DFT results

Task: estimate the rev-vdW-DF2//r2SCAN+rVV10 result for the reaction N-H* + Ru(EtCp)(dmpd) → N-Ru(EtCp)* + Hdmpd (Ru(EtCp)(dmpd) = (2,4-dimethylpentadienyl)(ethylcyclopentadienyl)ruthenium) at a full inhibitor layer of acetic acid (bound by AcOH + NH2* → C2H3O2* + NH3; 4.3 per nm²), less one molecule per cell, on NH₂/NH-terminated amorphous Si₃N₄ (4.3 NH₂/nm², 4.3 NH/nm²) (surface cell area 1.16 nm²) (remark: not checked against measurements; its edge-sharing tetrahedra may be unusually reactive; one patch of a glass that a learned potential made; the slab has a lower form).
Answer: reaction energy (from the separated reactants to the adsorbed products) 1.28 eV and reaction energy (from the separated reactants to the separated products) 1.81 eV